According to r2SCAN+rVV10, a neutral cadmium vacancy defect in tetragonal ordered Hg₀.₅Cd₀.₅Te (space group P-4m2) (Cd-rich regime) has a formation energy E_f of 2.09 eV.
According to r²SCAN, a neutral phosphorus vacancy defect in monoclinic CuPdP₂O₇ (space group C2/c) (P-rich regime) has a formation energy E_f of 10.88 eV.